Calculated properties

Al/Rh-terminated RhAl(110) surface with adsorbed Al(CH3CH(CH2)CH3)2F | rev-vdW-DF2 | shortest Al–Rh bond length between adsorbate and surface 2.57 angstrom | minimum Al(ads)-Al(surf) bond distance 2.95 angstrom | shortest F–Al bond length between adsorbate and surface 1.86 angstrom | maximum Al-C bond length within the adsorbate 2.01 angstrom | longest C-C bond length in the adsorbate 1.53 angstrom | maximum C-H bond length within the adsorbate 1.16 angstrom
Al(CH3)3 adsorbed on the Rh (111) facet | rev-vdW-DF2 | shortest Al–Rh bond length between adsorbate and surface 2.45 angstrom | shortest C–Rh bond length between adsorbate and surface 2.16 angstrom | maximum Al-C bond length within the adsorbate 2.36 angstrom